Computed values

gaseous Te(NEtMe)2, name: bis(ethylmethylamido)tellurium by ωB97X-D3(BJ) -> distance between the central Te atom and a coordinating N atom 1.988 Å, ∠N–Te–N 109 °